{"compound": "an isolated pair of neutral Ti and Ba atoms", "system": "lowest electronic state found, the interaction energy over the bare nuclei's repulsion", "method": "scalar-relativistic r²SCAN", "remark": "not checked against measurements; r2SCAN's free Ti atom has a configuration that isn't the lowest in CCSD(T)", "Coulomb screening factor for atoms 1 Å apart": 0.00982, "Coulomb screening factor for atoms 1.1 Å apart": 0.00709, "Coulomb screening factor for atoms 1.2 Å apart": 0.00518, "Coulomb screening factor for atoms 1.3 Å apart": 0.00378, "Coulomb screening factor for atoms 1.4 Å apart": 0.00272, "Coulomb screening factor for atoms 1.5 Å apart": 0.00194}
{"compound": "pristine TiN(100)", "system": "inhibitor layer of pivalic acid (bound by tBuCOOH → C5H9O2* + ½ H2), cell footprint 1.78 nm²", "method": "RPBE//r²SCAN+rVV10", "remark": "r2SCAN+rVV10 missed its lab check on layers' densities and losses; its electronic state is in doubt", "differential adsorption reaction energy per molecule, 3.4 → 3.9 molecules/nm² (negative = exothermic) [eV]": 2.43, "differential adsorption reaction energy per molecule, 3.9 → 4.5 molecules/nm² (negative = exothermic) [eV]": 3.94}
{"compound": "single Co adatom on a free-standing h-BN monolayer containing a divacancy", "method": "HSE06+rVV10 on r²SCAN+rVV10 geometries", "remark": "the same calculation in r2SCAN+rVV10 missed its lab check", "E_b at the lowest-energy site, relative to the free atom (positive = bound) [eV]": 7.21, "E_TS − E_free atom for penetration through the sheet [eV]": -7.06, "energy of the most strongly bound site measured from the adatom state on the pristine sheet [eV]": -6.94, "energy of the penetration transition state referenced to the adatom on the pristine sheet [eV]": -6.80}
{"compound": "EtSH adsorbed on θ-TaN(0001), with a full layer of NH in the places of the next N", "system": "coverage 1.12 per nm², intact", "method": "r²SCAN+rVV10", "remark": "an idealized termination", "net QTAIM charge of the adsorbate [e]": -0.02, "adsorbate-induced work function change [eV]": 0.33}
{"compound": "the gas-phase reaction Al(CH3)BrCl → AlBr + CH3Cl", "method": "ωB97M-V//PBE0-D3(BJ)", "remark": "this method missed its lab check on main-group barriers; the program warned about an electronic state", "activation enthalpy ΔH‡ at 298 K, one step [kJ mol⁻¹]": 429.2}
{"compound": "gas-phase negative-ion formation process TeS + e⁻ → S⁻ + Te", "method": "CCSD(T)//ωB97X-D3(BJ)", "remark": "not checked against measurements", "thermochemical reaction threshold ΔE(0 K) [eV]": 1.10}
{"compound": "single Zr atom on freestanding 1H-MoS2 monolayer with one S vacancy in the top S layer", "method": "RPBE on r²SCAN+rVV10 geometries", "remark": "the same calculation in r2SCAN+rVV10 missed its lab check", "E_b at the lowest-energy site, relative to the free atom (positive = bound) [eV]": 5.99, "E_TS − E_free atom for penetration through the sheet [eV]": -0.97, "energy of the most strongly bound site measured from the adatom state on the pristine sheet [eV]": -3.47, "energy of the penetration transition state referenced to the adatom on the pristine sheet [eV]": 1.55}
{"compound": "gaseous Rh(MeCp)(C2H4)⁺", "system": "doublet, cation of: (ethylene)(methylcyclopentadienyl)rhodium", "method": "ωB97X-D3(BJ)", "E_ZPE [eV]": 4.548}
{"compound": "amorphous Ga-Zn oxide (Ga:Zn = 5:1)", "system": "O atom (bonded to 3 Ga; 2.65 Å from the defect) at an O vacancy (charge +2; the missing O was bonded to 3 Ga and 1 Zn; nearest metals Ga at 1.9 Å, Zn at 2.4 Å, Ga at 2.4 Å, Ga at 2.5 Å and Ga at 3.2 Å)", "method": "r2SCAN", "remark": "not checked against measurements; a learned potential made the glass; without the cell's charged background, about 0.2 eV higher per unit of positive charge; with the core hole its sign may differ", "initial-state O 1s binding energy relative to the average for oxygen in the defect-free film [eV]": 0.72, "O 1s BE shift (initial state only, same atom, defective minus pristine) [eV]": 0.23}
{"compound": "elementary step IrCl3* + Al* → IrCl2* + AlCl* on Ir(111)", "method": "harmonic transition-state theory on optB88-vdW//rev-vdW-DF2", "remark": "the same calculation in rev-vdW-DF2 missed its lab check on barriers; a bond is so stretched that an adsorbate may be little more than its pieces", "common logarithm of the rate constant of the back reaction in s⁻¹ per site, at 300 °C and unit coverages": -0.2}
{"compound": "clean Ru(0001) surface", "system": "reaction [C5H6O2]H* + Ti(NMe2)4 → [C5H6O2]Ti(NMe2)3* + HNMe2 (Ti(NMe2)4 = tetrakis(dimethylamido)titanium) at a full inhibitor layer of acetylacetone (enol) (bound by Hacac → C5H7O2* + ½ H2; 2.5 per nm²), lateral cell area 1.57 nm², under 10 Pa of gas", "method": "transition-state theory on rev-vdW-DF2//r²SCAN+rVV10", "remark": "not checked against measurements; with estimated vibrations", "lg(r_net / s⁻¹) per site, competing pathways excluded, T = 150 °C": -3.9, "lg(r_net / s⁻¹) per site, competing pathways excluded, T = 250 °C": -4.4, "lg(r_net / s⁻¹) per site, competing pathways excluded, T = 350 °C": -4.8}
{"compound": "gas-phase reaction WO2(OiPr)2 → WO2H(OiPr) + Me2CO", "method": "r²SCAN-D4//PBE0-D3(BJ)", "remark": "not checked against measurements", "ΔH(298 K) of reaction [kJ mol⁻¹]": 175.9}
{"compound": "the gas-phase dissociative electron attachment e⁻ + AlEt2 → AlEt + C2H5⁻", "method": "r²SCAN-D4//ωB97X-D3(BJ)", "remark": "not checked against measurements", "thermochemical reaction threshold ΔE(0 K) [eV]": 2.19}
{"compound": "adsorbed MoCl4 on Mo(110) with preadsorbed CH3 at 7.1 per nm²", "system": "1.12 nm² of surface per periodic cell", "method": "RPBE//rev-vdW-DF2", "remark": "the same calculation in rev-vdW-DF2 missed its lab check on clean surfaces", "adsorption energy E_ads (negative = bound) [eV]": 0.62}
{"compound": "perovskite SrTiO3 with 1 La for Sr and 1 Al for Ti in 4 formula units", "system": "lowest arrangement found, (001) film at -2% biaxial strain, space group P2, pseudocubic axes a ≤ b, single domain at 0 K and fixed strain", "method": "r²SCAN+rVV10 with PBEsol's Born charges and ε∞", "remark": "this method missed its lab check; for one orientation of the dopants; r2SCAN+rVV10 missed a lab check of how strain shifts anatase's soft mode; omits the quantum motion that keeps real SrTiO3 non-polar", "induced polarization along the film normal at E = 1 MV/cm (softer bias polarity) [μC/cm2]": 6.95, "ESD (1 MV/cm, field normal to film, softer sense) [J/cm³]": 3.35}
{"compound": "am-Ga2O3", "system": "O atom (bonded to 3 Ga; 3.52 Å from the defect) (the higher in coupling of 2 such) at an O vacancy (charge +2; the missing O was bonded to 3 Ga; nearest metals Ga at 1.9 Å, Ga at 2.0 Å, Ga at 2.1 Å, Ga at 2.7 Å and Ga at 2.9 Å)", "method": "LAK on r²SCAN geometries", "remark": "such values missed their lab check; a learned potential made the glass", "C_Q(¹⁷O) [MHz]": 5.48}
{"compound": "am-InGaZnO4", "system": "O atom (bonded to 2 Ga and 1 Zn; 2.46 Å from the defect) at interstitial H (charge -1; as H on metal; nearest metals Zn at 1.6 Å, Ga at 1.9 Å, Zn at 2.7 Å, Zn at 3.0 Å and Zn at 3.6 Å)", "method": "HSE06 on r²SCAN geometries", "remark": "such values missed their lab check; a learned potential made the glass; usually not the lowest form at this charge", "C_Q(¹⁷O) [MHz]": 3.48}
{"compound": "CH2NH2(ads) → CH2(ads) + NH2(ads) on Si-terminated t-WSi2(112)", "method": "harmonic transition-state theory on rev-vdW-DF2", "remark": "this method missed its lab check on barriers", "log10 k_fwd (s⁻¹) at 200 °C": 3.3, "log10 k_fwd (s⁻¹) at 300 °C": 5.0, "log10 k_fwd (s⁻¹) at 400 °C": 6.2}
{"compound": "TiSi", "space_group": "Pnma", "system": "unsupported (001) film with a thickness of 1.25 nm, made, film of 20 atomic layers at 300 K, two Si/Ti surface layers, each 1.13 Å from the adjacent Si/Ti layer as cleaved, current flow parallel to [100]", "method": "RPBE on rescaled r²SCAN geometries", "remark": "not checked against measurements", "ballistic conductance per unit width [G₀/nm]": 3.66, "conductance per unit cross-section in the ballistic limit [×10¹⁵ S/m²]": 0.225, "(G_bal/A)/(G_bal/A)_bulk": 0.925, "CRTA conductivity divided by the bulk value at identical τ": 0.402}
{"compound": "zinc-blende GaAs", "space_group": "F-43m", "system": "Ca_Ga", "method": "r²SCAN with HSE06 band edges", "remark": "a lower state may be missing; spin-orbit coupling matters here, and is left out; a charge may not be stable; this method missed its lab check", "E(0/+1) - E_VBM [eV]": 0.15, "donor ionization energy (0/+1) [eV]": 1.21, "acceptor ionization energy (−1/0) [eV]": 0.15, "E_CBM - E(−1/0) [eV]": 1.21}
{"compound": "aqueous cleavage of the Si-H bond of Si(OSiH3)2(SiH3)-H (a cluster model of silicon's native oxide) by F⁻", "system": "3 additional explicit water molecules, 1 M etchant, associative mechanism", "method": "ωB97M-V/C-PCM//B3LYP-D4", "remark": "this method missed its lab check; no saddle was found, so a constrained structure stands in for it", "Gibbs free energy of the first transition state (Si-F bond formation) relative to the separated reactants at 25 °C [kJ mol⁻¹]": 50.7}
{"compound": "diamond cubic Si", "system": "(Ge_Si + V_Si) complex, spin state with total moment 1 μB for defect charge -1 and 0 μB for defect charge -2, metastable form of the defect at charge -1", "method": "DD-r²SCAN", "remark": "such values missed their lab check", "vertical excitation energy from the defect level to the CBM, initial charge state -2 [eV]": 0.42, "E_em for hole capture at q = -2 (vertical, if radiative) [eV]": 0.73}
{"compound": "AlN(10-10) with one NH2 on each surface Al atom and one H on each surface N atom", "system": "N atom (in C2H7AlN; bonded to 2 H and Al; accepting 2 H bonds from N, donating an H bond to N) of the adsorbed product of the step N-AlEt2* + NH3 → N-AlEt(NH2)* + C2H6 (earlier: AlEt3 monomer binds at N-H and loses Et as C2H6), θ = 1.08 nm⁻²", "method": "PBEsol ΔSCF on r²SCAN+rVV10 geometries", "remark": "not checked against measurements; the product may have lower forms", "XPS chemical shift of N 1s vs. N bonded to 3 H in NH3(g) [eV]": -3.82}
{"compound": "Ag", "space_group": "Fm-3m", "system": "Ir_Ag at the (111) intrinsic stacking fault", "method": "PBEsol on rescaled r²SCAN geometries (VASP)", "remark": "not checked against measurements", "E_seg at the site nearest the fault plane, negative for binding [eV]": 0.059, "E_seg at the most stable site near the fault, negative for binding [eV]": 0.000}